First-principles data

| crystal | space group | method | remark | me* [m_e] |
|---|---|---|---|---|
| Al2TeSe4 | I4/m, tetragonal | DFT (LDA) | doubtful | 0.28 |
| Bi3InTe6 | Cmc21 | DFT (r2SCAN) | doubtful | 0.18 |